oxygen vacancy in amorphous InGaZnO$_4$ (cooling rate 3 K/ps), model 1 (168 atoms/cell)
functional: HSE
remark: a learned potential made the glass; not checked against measurements; the RPA puts such levels lower in energy; corrected for the glass's own relaxation
depth of the thermodynamic transition level ε(+2/0) below the CBM, using the most stable site for each charge: -0.24 eV